formula, space group, system, theory, result
TiTaGaC, "P-3m1, trigonal", -, SCAN, calculated energy gap 0.00 eV
ZnGa2SeSTe2, "P1, triclinic", "(100) in-plane biaxial strain of -3%, no out-of-plane cell relaxation", DFT-LDA, E_strain 16.16 meV atom⁻¹; mean in-plane stress σ∥ (positive = tensile) -3.674 GPa
ZnCd3Te4, I-42m, -, r2SCAN meta-GGA, calculated density 5.666 g/cm^3; average nearest-neighbor distance 2.726 Å; cell length a 6.448 Å; c-axis length 12.87 Å; mean Zn-site bond distance (CN = 4) 2.660 Å
Mg2HfS3O, "Cm, monoclinic", -, TM, mh* (harmonic average over directions) 0.635 mₑ